First-principles data

Calculations on HfCl4 adsorbed on a full inhibitor layer of methanesulfonic acid (bound by MeSO3H → CH3SO3* + ½ H2; 5.7 per nm²), less one molecule per cell, on Ru(0001) (clean surface) (1.57 nm² cell) with transition-state theory on r²SCAN+rVV10 (remark: not checked against measurements; a better pose may have been missed; the inhibitors move aside, over an unknown barrier; with estimated vibrations) yield a log10(ν_des / s⁻¹) for desorption of the intact molecule at 250 °C of 17.6. With transition-state theory on r²SCAN+rVV10, we obtain for H2 adsorbed on TiN(111) with 1 ML of O in the next N positions and H on 1/3 of the O, holding the O-MoOCl3* left by O-H* + MoOCl4 → O-MoOCl3* + HCl (0.93 nm² cell) (remark: not checked against measurements; the precursor's own reaction is doubtful) a log10(ν_des / s⁻¹) for desorption of the intact molecule at 250 °C of 12.7, a log10 of the rate constant for non-dissociative desorption in s⁻¹ at 150 °C of 12.8, a log10 of the rate constant for non-dissociative desorption in s⁻¹ at 250 °C of 12.8, a log10 of the rate constant for non-dissociative desorption in s⁻¹ at 350 °C of 12.8 and a log10 of the rate constant for non-dissociative desorption in s⁻¹ at 450 °C of 12.7. Calculations on MoCl5 adsorbed on a full inhibitor layer of butanethiol (bound by BuSH + OH* → C4H9S* + H2O; 3.1 per nm²) on amorphous Ta2O5 with 4.7 OH/nm² (1.27 nm² cell) with transition-state theory on r²SCAN+rVV10 (remark: not checked against measurements; one patch of a glass that a learned potential made; other bonds change too; the slab has a lower form; with estimated vibrations) yield a log10(ν_des / s⁻¹) for desorption of the intact molecule at 400 °C of 17.4 and a log10 of the rate constant for non-dissociative desorption in s⁻¹ at 550 °C of 9.6. With transition-state theory on r²SCAN+rVV10, we obtain for MoO2Cl2 adsorbed on a full inhibitor layer of butanethiol (bound by BuSH → C4H9S* + ½ H2; 5.9 per nm²) on bare Mo(110) (1.54 nm² cell) (remark: not checked against measurements; it binds more strongly between the inhibitors; the adsorbed precursor has a lower state, perhaps behind a barrier; the adsorbed precursor is ionized, so this holds only at about one per cell; with estimated vibrations) a log10(ν_des / s⁻¹) for desorption of the intact molecule at 400 °C of 16.4. Calculations on H2 adsorbed on Cu2O(100) with 5.6 bridging OH per nm² (a model of copper's native oxide), carrying the product of O-H* + RuCpEt(CO)2 → O-RuEt(CO)2* + CpH (1.43 nm² cell) with transition-state theory on r²SCAN+rVV10 (remark: not checked against measurements; the precursor's own reaction is doubtful) yield a log10(ν_des / s⁻¹) for desorption of the intact molecule at 250 °C of 12.7, a log10 of the rate constant for non-dissociative desorption in s⁻¹ at 150 °C of 12.7, a log10 of the rate constant for non-dissociative desorption in s⁻¹ at 250 °C of 12.7, a log10 of the rate constant for non-dissociative desorption in s⁻¹ at 350 °C of 12.7 and a log10 of the rate constant for non-dissociative desorption in s⁻¹ at 450 °C of 12.7. Calculations on H2 adsorbed on a full inhibitor layer of butyltrihydroxysilane (bound by Si(nBu)(OH)3 + H* → SiC4H11O2* + H2O; 2.8 per nm²) on amorphous SiO2 with 4.1 OH/nm² (1.45 nm² cell) with transition-state theory on r²SCAN+rVV10 (remark: this method missed its lab check on layers' densities and losses; one patch of a glass that a learned potential made; the slab has a lower form) yield a log10(ν_des / s⁻¹) for desorption of the intact molecule at 250 °C of 12.6, a log10 of the rate constant for non-dissociative desorption in s⁻¹ at 150 °C of 12.8, a log10 of the rate constant for non-dissociative desorption in s⁻¹ at 250 °C of 12.8, a log10 of the rate constant for non-dissociative desorption in s⁻¹ at 350 °C of 12.7 and a log10 of the rate constant for non-dissociative desorption in s⁻¹ at 450 °C of 12.7. With transition-state theory on r²SCAN+rVV10, we obtain for H2 adsorbed on amorphous Al2O3 with 7.2 OH per nm², carrying the product of O-H* + RuCpEt(CO)2 → O-RuEt(CO)2* + CpH (1.11 nm² cell) (remark: not checked against measurements; one patch of a glass that a learned potential made; the precursor's own reaction is doubtful; the slab has a lower form) a log10(ν_des / s⁻¹) for desorption of the intact molecule at 250 °C of 12.4, a log10 of the rate constant for non-dissociative desorption in s⁻¹ at 150 °C of 12.9, a log10 of the rate constant for non-dissociative desorption in s⁻¹ at 250 °C of 12.8, a log10 of the rate constant for non-dissociative desorption in s⁻¹ at 350 °C of 12.7 and a log10 of the rate constant for non-dissociative desorption in s⁻¹ at 450 °C of 12.7. With transition-state theory on r²SCAN+rVV10, we obtain for H2 adsorbed on amorphous TiO2 with 4.1 OH per nm², carrying the product of O-H* + MoCp2H2 → O-MoH(C5H5)2* + H2 (1.46 nm² cell) (remark: not checked against measurements; one patch of a glass that a learned potential made) a log10(ν_des / s⁻¹) for desorption of the intact molecule at 250 °C of 12.3, a log10 of the rate constant for non-dissociative desorption in s⁻¹ at 150 °C of 12.3, a log10 of the rate constant for non-dissociative desorption in s⁻¹ at 250 °C of 12.4, a log10 of the rate constant for non-dissociative desorption in s⁻¹ at 350 °C of 12.3 and a log10 of the rate constant for non-dissociative desorption in s⁻¹ at 450 °C of 12.3. Calculations on tricarbonyl(trimethylenemethane)ruthenium adsorbed on a full inhibitor layer of diethyl sulfide (bound by Et2S → C4H9S* + ½ H2; 2.7 per nm²), less one molecule per cell, on Cu(111) (clean surface) (1.48 nm² cell) with transition-state theory on r²SCAN+rVV10 (remark: not checked against measurements; the inhibitors move aside, over an unknown barrier; with estimated vibrations) yield a log10(ν_des / s⁻¹) for desorption of the intact molecule at 250 °C of 18.1, a log10 of the rate constant for non-dissociative desorption in s⁻¹ at 150 °C of 7.5, a log10 of the rate constant for non-dissociative desorption in s⁻¹ at 250 °C of 9.5 and a log10 of the rate constant for non-dissociative desorption in s⁻¹ at 350 °C of 10.9. With transition-state theory on r²SCAN+rVV10, we obtain for H2 adsorbed on β-Si3N4(0001) with 6.0 OH and 6.0 NH per nm², carrying the product of O-H* + RuCpEt(CO)2 → O-Ru(C5H5)(CO)2* + C2H6 (1.50 nm² cell) (remark: not checked against measurements; the slab has a lower form) a log10(ν_des / s⁻¹) for desorption of the intact molecule at 250 °C of 12.8, a log10 of the rate constant for non-dissociative desorption in s⁻¹ at 250 °C of 13.0, a log10 of the rate constant for non-dissociative desorption in s⁻¹ at 350 °C of 12.9 and a log10 of the rate constant for non-dissociative desorption in s⁻¹ at 450 °C of 12.9.